Simulation summary

Ta2V2WCr (space group P4mm) by PET-OMat-S (machine-learned potential) → Hill-averaged shear modulus GH 37.70 GPa, Young's modulus E in the Hill approximation 106.5 GPa, c11 300.5 GPa, c12 151.5 GPa, c13 156.5 GPa, c33 290.6 GPa
NbVMo2 (space group Fm-3m) by MACE-MPA-0 (machine-learned potential) → Hill-averaged shear modulus GH 66.29 GPa, Young's modulus E in the Hill approximation 182.7 GPa, c11 458.4 GPa, c12 144.6 GPa, c44 33.96 GPa, polycrystalline Poisson's ratio ν (Hill average) 0.378
Cd3HgSe2Te2 (space group P3m1) by vdW-DF2 → Hill-averaged shear modulus GH 10.39 GPa, Young's modulus E in the Hill approximation 28.10 GPa, c11 45.94 GPa, c12 26.80 GPa, c13 21.22 GPa, c33 55.31 GPa
TiAgAl2 (space group P4mm) by PET-OMat-S (machine-learned potential) → Hill-averaged shear modulus GH 28.68 GPa, Young's modulus E in the Hill approximation 78.59 GPa, c11 151.4 GPa, c12 61.23 GPa, c13 93.73 GPa, c33 109.2 GPa
Sc2InYN4 (space group Cmmm) by PET-OMAD-S (machine-learned potential) → Hill-averaged shear modulus GH 115.0 GPa, Young's modulus E in the Hill approximation 285.9 GPa, polycrystalline Poisson's ratio ν (Hill average) 0.243, longitudinal acoustic velocity (polycrystalline average) 7.582 km/s, polycrystalline transverse sound velocity 4.418 km/s, Debye temperature from elastic constants 631.8 K
ZrCuGe (space group P4/nmm) by SevenNet-l3i5 (machine-learned potential) → Hill-averaged shear modulus GH 47.33 GPa, Young's modulus E in the Hill approximation 127.5 GPa, c11 179.1 GPa, c12 103.8 GPa, c13 120.6 GPa, c33 220.4 GPa
Rb2ZrF4Cl2 (space group C2/m) by PBEsol → Hill-averaged shear modulus GH 8.35 GPa, Young's modulus E in the Hill approximation 21.28 GPa, polycrystalline Poisson's ratio ν (Hill average) 0.275, longitudinal acoustic velocity (polycrystalline average) 2.828 km/s, polycrystalline transverse sound velocity 1.575 km/s
MgGa2GeN4 (space group I-42m) by PET-OMAD-S (machine-learned potential) → Hill-averaged shear modulus GH 86.54 GPa, Young's modulus E in the Hill approximation 221.2 GPa, c11 243.6 GPa, c12 120.8 GPa, c13 137.7 GPa, c33 217.5 GPa
Hf3TaRh2 (space group P4/mmm) by PET-MAD-S 1.6 (machine-learned potential) → Hill-averaged shear modulus GH 41.46 GPa, Young's modulus E in the Hill approximation 113.6 GPa, c11 183.9 GPa, c12 157.8 GPa, c13 112.3 GPa, c33 183.4 GPa
W5NbAl2 (space group P-4m2) by PET-OMAD-S (machine-learned potential) → Hill-averaged shear modulus GH 116.0 GPa, Young's modulus E in the Hill approximation 297.6 GPa, c11 445.9 GPa, c12 121.9 GPa, c13 124.3 GPa, c33 426.3 GPa
Mg3Sr (space group Fm-3m) by PET-OMAD-S (machine-learned potential) → Hill-averaged shear modulus GH 12.72 GPa, Young's modulus E in the Hill approximation 33.03 GPa, c11 35.01 GPa, c12 23.46 GPa, c44 21.43 GPa, polycrystalline Poisson's ratio ν (Hill average) 0.298
CuGa2AsS2 (space group I-4m2) by PBEsol+D3(BJ) → Hill-averaged shear modulus GH 36.50 GPa, Young's modulus E in the Hill approximation 96.08 GPa, c11 149.0 GPa, c12 42.89 GPa, c13 71.09 GPa, c33 116.3 GPa
lithium aluminum disulfide (space group R-3m) by PET-MAD-S 1.6 (machine-learned potential) → Hill-averaged shear modulus GH 48.01 GPa, Young's modulus E in the Hill approximation 115.9 GPa, c11 169.1 GPa, c12 43.20 GPa, c13 20.20 GPa, c33 108.6 GPa
BaGaBi (space group P3m1) by PBEsol → Hill-averaged shear modulus GH 19.37 GPa, Young's modulus E in the Hill approximation 49.26 GPa, c11 66.34 GPa, c12 20.44 GPa, c13 26.99 GPa
Hf3Zr3As3P2N (space group Cm) by PET-OMAD-S (machine-learned potential) → Hill-averaged shear modulus GH 84.50 GPa, Young's modulus E in the Hill approximation 211.2 GPa, highest Γ-point phonon frequency of the simulation cell 416.8 cm^-1, mixing energy relative to HfZrAsP and HfZrAsN in the R3m structure 42.02 meV per atom, polycrystalline Poisson's ratio ν (Hill average) 0.250, longitudinal acoustic velocity (polycrystalline average) 5.381 km/s
CdY2Ag (space group P4/mmm) by PET-MAD-S 1.6 (machine-learned potential) → Hill-averaged shear modulus GH 29.21 GPa, Young's modulus E in the Hill approximation 75.98 GPa, c11 90.24 GPa, c12 49.30 GPa, c13 50.71 GPa, c33 89.79 GPa
TaNbW6 (space group P4/mmm) by PBEsol → Hill-averaged shear modulus GH 129.1 GPa, Young's modulus E in the Hill approximation 337.6 GPa, c11 456.2 GPa, c12 222.4 GPa, c13 195.6 GPa, c33 486.3 GPa
AlRhF6 (space group R-3) by PBEsol → Hill-averaged shear modulus GH 47.41 GPa, Young's modulus E in the Hill approximation 108.4 GPa, highest Γ-point phonon frequency of the simulation cell 649.5 cm^-1, mixing energy relative to RhF3 and AlF3 in the R-3c structure 54.18 meV per atom, polycrystalline Poisson's ratio ν (Hill average) 0.144, longitudinal acoustic velocity (polycrystalline average) 5.016 km/s
Y3LiCu2 (space group P4/mmm) by PET-MAD-S 1.6 (machine-learned potential) → Hill-averaged shear modulus GH 27.18 GPa, Young's modulus E in the Hill approximation 68.58 GPa, c11 94.75 GPa, c12 35.18 GPa, c13 29.57 GPa, c33 63.38 GPa
MgV2Ga4 (space group I4/mmm) by PET-OMAD-S (machine-learned potential) → Hill-averaged shear modulus GH 57.91 GPa, Young's modulus E in the Hill approximation 148.2 GPa, c11 158.0 GPa, c12 104.4 GPa, c13 70.82 GPa, c33 200.1 GPa
TiMo2Cu (space group F-43m) by EAM (force field) → Hill-averaged shear modulus GH 68.99 GPa, Young's modulus E in the Hill approximation 179.4 GPa, c11 217.1 GPa, c12 116.2 GPa, c44 85.12 GPa, polycrystalline Poisson's ratio ν (Hill average) 0.300
Li2ScGaS4 (space group I-4) by PBEsol → Hill-averaged shear modulus GH 13.47 GPa, Young's modulus E in the Hill approximation 36.46 GPa, c11 51.51 GPa, c12 32.52 GPa, c13 38.18 GPa
ZrIrZnIn (space group F-43m) by MACE-MPA-0 (machine-learned potential) → Hill-averaged shear modulus GH 41.78 GPa, Young's modulus E in the Hill approximation 114.8 GPa, c11 169.7 GPa, c12 143.8 GPa, c44 86.52 GPa, polycrystalline Poisson's ratio ν (Hill average) 0.374
TiPt2Ga (space group P63/mmc) by SevenNet-l3i5 (machine-learned potential) → Hill-averaged shear modulus GH 29.29 GPa, Young's modulus E in the Hill approximation 83.31 GPa, c11 240.8 GPa, c12 167.2 GPa, c13 140.4 GPa, c33 230.9 GPa